Simulation summary

Formula; Symmetry; Case; Functional; Conduction-band effective mass [m₀]
AgCrS2; R-3m; -; PBE; 0.54
LaLuTa2O8; C2, No. 5; -3.6% biaxial strain in the (100) plane, other dimensions held; LDA; 1.48
Hf3Si3N8; Imm2; -; GLLB-SC; 0.47
ScLu2AlO6; P-6m2, No. 187; -; PBE; 0.88